Computed values

RbTl4Br5 (space group P4/mmm) by r2SCAN+rVV10 → m*_DOS,e 0.32 m_e, minimum directional electron effective mass 0.28 m_e, electron effective mass in the heaviest direction 0.47 m_e, energy of the next band above the CBM at the same k-point, relative to the CBM 1.14 eV, valence-band DOS effective mass 1.57 m_e, hole effective mass in the lightest direction 0.78 m_e
CaSiO₂(OH)₂ (space group Fdd2, No. 43) by r2SCAN+rVV10 → net magnetic moment μ 0.00 Bohr magnetons per atom
YAlSi (space group Cmcm, No. 63) by phonons alone in r2SCAN, at 300 K → r2SCAN electron mean free path at 300 K 13.7 nm
PdHgCd₂ (space group I4/mmm, No. 139) by linear response in PBEsol → electron-phonon coupling strength 0.36
MoTeO6 (space group P-1) by r²SCAN → static εr 22.5
LiAgRa₂F₆ (space group Fm3̄m, No. 225) by r2SCAN+rVV10 → average volume per atom 15.1 Å³/atom
LaAlSi₂ (space group P3̄m1, No. 164) by phonons alone in PBEsol, at 300 K → electron mean free path λ (300 K) 10.1 nm
GeBrF (space group P212121) by r2SCAN+rVV10 → average volume per atom 24.2 Å³/atom
Cs₂RbGaF₆ (space group Fm3̄m, No. 225) by r²SCAN → static εr 7.7
Ta3NTe3 (space group P63/m), element: Te by r2SCAN, harmonic → 1D u_rms(Te) at 298 K (r2SCAN) 0.072 Å
Sc₄Se₄S (space group P1̄, No. 2) by r²SCAN → crystal density 4.50 g/cm³, decomposition energy ΔEd (compound minus competing phases) 4 meV per atom, atomisation energy per atom 5.24 eV per atom, DOS at EF 0.40 per eV per atom
Na₄MgW₃O₁₂ (space group Cc, No. 9) by r2SCAN+rVV10 → formation energy from the elements -2.42 eV per atom
RbSO₂F (space group P2₁/m, No. 11) by r2SCAN+rVV10 → net magnetic moment μ 0.00 Bohr magnetons per atom
Ba₃Ir₄Ge₄ (space group I4̄3m, No. 217) by PBEsol → square-wire resistivity ρ (w = 8 nm, T = 300 K) 97.2 μΩ cm
skutterudite Sn3Ir2Te3 (space group R-3) by r2SCAN+rVV10 → formation energy from the elements -0.45 eV per atom
SrPb (space group Cmcm, No. 63) by r2SCAN+rVV10 → max. eigenvalue of the ωp tensor 3.55 eV, plasma frequency anisotropy (ωp,max − ωp,min) 1.51 eV